DFT results

According to r2SCAN+rVV10, Ba2CaAg3Sb4 (space group P-4m2) has an electrons per atom (filled shells, Ba 5p) of 6.0, a band centre from the Fermi level (filled shells, Ba 5p) of -14.06 eV, an electrons per atom (filled shells, Ag 4d) of 9.9, a band centre from the Fermi level (filled shells, Ag 4d) of -4.98 eV, an electrons per atom (filled shells, Sb 5s) of 1.8 and a band centre from the Fermi level (filled shells, Sb 5s) of -9.27 eV.